PBEsol run on orthorhombic Ag3Cu3Sn2 (space group Pmm2) finished: ΔE_f = 0.02 eV atom⁻¹
PET-OMat-S (machine-learned potential) run on ZrRu6Ge3Si3 (space group P-6m2) finished: ΔE_f = -0.27 eV atom⁻¹
PBE run on monoclinic In2Ga2N3Sb (space group Pm) (remark: doubtful: it includes the strain energy of another functional's geometry) finished: ΔE_f = -0.04 eV atom⁻¹
rVV10 run on ThRu3Si2 (space group P6/mmm) (remark: doubtful: it includes the strain energy of another functional's geometry) finished: ΔE_f = -0.63 eV atom⁻¹
PBE run on Sc2V2NiAg (space group P4/mmm) (remark: doubtful: it includes the strain energy of another functional's geometry) finished: ΔE_f = 0.00 eV atom⁻¹
r2SCAN run on tetragonal ordered SnSr0.5Ca0.5Hf2O6 (space group I4/mmm) (remark: doubtful: it includes the strain energy of another functional's geometry) finished: ΔE_f = -3.06 eV atom⁻¹
MACE-MPA-0 (machine-learned potential) run on PbGe2Si3N8 (space group Pm) finished: ΔE_f = -0.34 eV atom⁻¹
PBE+rVV10L run on Sc3HfRu8 (space group R3m) (remark: doubtful: it includes the strain energy of another functional's geometry) finished: ΔE_f = -0.33 eV atom⁻¹
SevenNet-l3i5 (machine-learned potential) run on tetragonal Sr3Ti2ZrO9 (space group P4/mmm) finished: ΔE_f = -3.14 eV atom⁻¹
r2SCAN+rVV10 run on Pd2Si (space group Pnma) (remark: doubtful: it includes the strain energy of another functional's geometry) finished: ΔE_f = -0.69 eV atom⁻¹ [expt.: Pd2Si (P-62m): formation enthalpy -240 kJ/mol (298 K)]
PBE run on tetragonal Cs3PdF5 (space group P4/mbm) finished: ΔE_f = -2.27 eV atom⁻¹
PBEsol run on tetragonal Ba3ZrTi2S9 (space group P4mm) finished: ΔE_f = -1.75 eV atom⁻¹